DFT results

We ran PBE+D3(BJ) on WHfSe<sub>2</sub>Te<sub>2</sub> [P-6m2, no. 187] and found that its computed E<sub>gap</sub> is 0.00 eV.
When MgZnO2 [R3m] (+2.4% uniaxial strain along [11-20], other dimensions held) is calculated with GLLB-SC, the computed E<sub>gap</sub> is 3.66 eV. In experiments on Mg0.5Zn0.5O (alloy), the band gap is 4.5 eV (film).
We ran LDA on the tin tungsten oxide SnWO<sub>5</sub> [I4mm, no. 107] and found that its computed E<sub>gap</sub> is 2.18 eV.
When ordered Sn<sub>0.5</sub>Ge<sub>0.5</sub>C<sub>7</sub> [P-4m2, no. 115] (biaxial ε<sub>∥</sub> = +1%, (001) plane) is calculated with GFN1-xTB (tight binding), the computed E<sub>gap</sub> is 3.45 eV.
When GaAl<sub>2</sub>BN<sub>4</sub> [Pm, no. 6] is calculated with GGA-PBEsol, the computed E<sub>gap</sub> is 2.67 eV.
We ran HSE06@PBE on the yttrium indium aluminum oxide YIn<sub>2</sub>AlO<sub>6</sub> [R3, no. 146] and found that its computed E<sub>gap</sub> is 3.88 eV.
When BeZn<sub>2</sub>S<sub>2</sub>Te [Imm2, no. 44] is calculated with HSE06@PBE, the computed E<sub>gap</sub> is 2.10 eV.
When H<sub>12</sub>CrN<sub>4</sub>Cl<sub>2</sub>I [C2/m, no. 12] is calculated with LAK, the computed E<sub>gap</sub> is 3.08 eV.
We ran GGA-PBE on Hg<sub>6</sub>SeTe<sub>5</sub> [P3m1, no. 156] ([1-100], [0001] shear strain component = +3.6%) and found that its computed E<sub>gap</sub> is 0.00 eV.
When the tantalum vanadium oxide TaVO<sub>5</sub> [Pm, no. 6] (using the TaNbO<sub>5</sub> cell parameters) is calculated with LDA, the computed E<sub>gap</sub> is 0.42 eV.
We ran HSE on a two-dimensional structure of B<sub>2</sub>PN (uniaxial Δa/a<sub>0</sub> = -1.6%, with a the shortest lattice vector) and found that its computed E<sub>gap</sub> is 2.51 eV.
When the niobium oxide Nb<sub>2</sub>O<sub>5</sub> [Pmmn, no. 59] is calculated with r²SCAN+rVV10, the computed E<sub>gap</sub> is 2.66 eV. Experiment gives Nb2O5 (phase not stated) a band gap of 3.4 eV (n-type).
We ran GW (G0W0@PBE) on galena (PbS) [Fm-3m] (+0.75% biaxial strain in the (001) plane) and found that its computed E<sub>gap</sub> is 0.85 eV. As measured, unstrained PbS (NaCl type, Fm-3m) has a band gap of 0.42 eV (300 K, direct).
When a two-dimensional structure of molybdenum sulfide MoS<sub>2</sub> (biaxial in-plane strain ε = +2.4%) is calculated with GGA-PBEsol, the computed E<sub>gap</sub> is 1.30 eV.
When the gallium yttrium arsenide GaYAs<sub>2</sub> [P3m1, no. 156] is calculated with GGA-PBE, the computed E<sub>gap</sub> is 0.25 eV.
We ran LDA on LaSnAlTiO<sub>6</sub> [F-43m, no. 216] and found that its computed E<sub>gap</sub> is 1.94 eV.